Calculated properties

When a lead dopant on an antimony site (Pb_{Sb}) in orthorhombic AgSbS2 [Pnma, no. 62] (1 in 8) is calculated with r²SCAN+rVV10+SOC, the energy of substitution is 0.22 eV.
We ran GGA-PBEsol on a neutral scandium-site vacancy (V_{Sc}) in tetragonal ScZn2Ge (scandium zinc germanide) [P4/mmm, no. 123] (32-atom cell, from the pure elements) (remark: doubtful) and found that its formation enthalpy is 2.78 eV.
When tetragonal HfTa2N (hafnium tantalum nitride) [P4/nmm, no. 129] is calculated with HSE, the computed electronic band gap is 0.00 eV.
When tetragonal Mg4NbRh5 intermetallic [P4/mmm, no. 123] is calculated with PET-OMAD-S (machine-learned potential), the bulk modulus B_0 is 126 GPa.
When the (11-20) face of trigonal Ni2In2Bi intermetallic [P3m1, no. 156] (4.4 Å film) is calculated with GGA-PBEsol, the E_surf is 0.71 J/m^2.
When a selenium dopant on an arsenic site (Se_{As}) in orthorhombic K2SiAs2 [Ibam, no. 72] (1 in 12) is calculated with optB86b-vdW, the total spin magnetic moment of the cell is 1.001 μB and the largest local spin magnetic moment μ_spin is 0.162 μB.
When triclinic PdGaF6 (palladium gallium fluoride) [P-1, no. 2] is calculated with HSE (remark: doubtful: it includes the strain energy of another functional's geometry), the formation enthalpy is -1.94 eV atom⁻¹.
We ran GGA-PBEsol on orthorhombic CaPdSnGe (calcium palladium tin germanide) [Cmc21, no. 36] and found that its electronic DOS in a window of about ±0.4 eV centered on the Fermi energy is 0.357 states/eV per atom and its excess enthalpy over a mechanical mixture of Cmcm CaPdSn2 and Cmcm CaPdGe2 is 13.18 meV atom⁻¹.
When chalcopyrite GaCuS2 is calculated with r²SCAN+rVV10, the computed widest gap in the density of states around E_F is 1.226 eV and the computed ε(lowest unoccupied) − ε(highest occupied) is 1.226 eV. As measured, it has a band gap of 2.4 eV (chalcopyrite, direct).
When hexagonal In7Sn3 intermetallic [P63mc, no. 186] is calculated with HSEsol, the electronic DOS in a window of about ±0.4 eV centered on the Fermi energy is 0.460 states/eV per atom.
We ran r²SCAN on Hf substituting for Bi (site 2 of 2) in BiTaO4 [P-1] (1 in 4) and found that its avg. dopant–NN distance (7 neighbors) is 2.194 angstrom and its per-atom volume change ΔV/V_0 is -3.190 %.
When the (0001) face of hexagonal MoPt3Pd3 intermetallic [P63/m, no. 176] (4.5 Å film) is calculated with GGA-PBEsol, the computed electronic band gap is 0.00 eV.
When a sulfur dopant on a selenium site (S_{Se}) in orthorhombic CsHg2InSe4 (cesium mercury indium selenide) [I222, no. 23] (1 in 16) is calculated with r²SCAN, the energy of substitution is -0.02 eV.
When an arsenic dopant on a silicon site (As_{Si}) in tetragonal Pt5PbSi (platinum lead silicide) [P4/mmm, no. 123] (1 in 4) is calculated with HSE, the electronic DOS in a window of about ±0.4 eV centered on the Fermi energy is 0.168 states/eV per atom.
We ran SOGGA on neutral hydrogen at an interstitial site (H_{i}) in hexagonal ZrCu2Sn intermetallic [P63/mmc, no. 194] (32-atom cell) and found that its electronic DOS in a window of about ±0.4 eV centered on the Fermi energy is 0.371 states/eV per atom.
When the (100) surface of VPt7 [I4/mmm] (9.7 Å film) is calculated with MS1 (remark: doubtful: it includes the strain energy of another functional's geometry), the E_surf is 2.38 J/m^2.